[hybrid DFT (HSE06)] amorphous HfSiO4, Sc on Hf's site, mean over sites (remark: this method missed its lab check; a learned potential made the glass; only 1 of 6 sites gave a value): -1 → 0 charge transition level above the valence band top, atoms fixed in the relaxed structure of charge state -1 = 0.10 eV, vertical charge transition level below the CBM, charge -1 to 0 = 5.82 eV
[hybrid DFT (HSE06)] amorphous N18.18O45.45Si36.36, F_O, avg. over sites (remark: this method missed its lab check in oxides; a learned potential made the glass; HSE06 spreads holes too much in silica; only 3 of 6 sites gave a value): 0 → +1 charge transition level above the valence band top, atoms fixed in the relaxed structure of charge state 0 = 0.40 eV, vertical charge transition level below the CBM, charge 0 to +1 = 4.96 eV
[hybrid DFT (HSE06)] amorphous N40O20Si40, H_N, avg. over sites (remark: this method missed its lab check in oxides; a learned potential made the glass; only 3 of 6 sites gave a value): 0 → +1 charge transition level above the valence band top, atoms fixed in the relaxed structure of charge state 0 = 0.72 eV, vertical charge transition level below the CBM, charge 0 to +1 = 3.98 eV
[hybrid DFT (HSE06)] amorphous Si0.4286N0.5714, Pt_i, avg. over sites (remark: this method missed its lab check in oxides; a learned potential made the glass): -1 → 0 charge transition level above the valence band top, atoms fixed in the relaxed structure of charge state -1 = 2.28 eV, vertical charge transition level below the CBM, charge -1 to 0 = 1.96 eV
[hybrid DFT (HSE06)] amorphous Al40O60, Rh_Al, avg. over sites (remark: this method missed its lab check; a learned potential made the glass): +1 → 0 charge transition level above the valence band top, atoms fixed in the relaxed structure of charge state +1 = 2.52 eV, vertical charge transition level below the CBM, charge +1 to 0 = 2.94 eV, 0 → +1 charge transition level above the valence band top, atoms fixed in the relaxed structure of charge state 0 = 0.16 eV, vertical charge transition level below the CBM, charge 0 to +1 = 5.30 eV, 0 → -1 charge transition level above the valence band top, atoms fixed in the relaxed structure of charge state 0 = 4.68 eV, vertical charge transition level below the CBM, charge 0 to -1 = 0.79 eV
[hybrid DFT (HSE06)] amorphous Hf33.33O66.67, Ag_Hf, avg. over sites (remark: this method missed its lab check; a learned potential made the glass; only 3 of 6 sites gave a value): -1 → 0 charge transition level above the valence band top, atoms fixed in the relaxed structure of charge state -1 = 0.16 eV, vertical charge transition level below the CBM, charge -1 to 0 = 5.46 eV
[hybrid DFT (HSE06)] amorphous La40O60, Cd_La, avg. over sites (remark: this method missed its lab check; a learned potential made the glass; only 1 of 5 sites gave a value): -1 → 0 charge transition level above the valence band top, atoms fixed in the relaxed structure of charge state -1 = -0.05 eV, vertical charge transition level below the CBM, charge -1 to 0 = 4.72 eV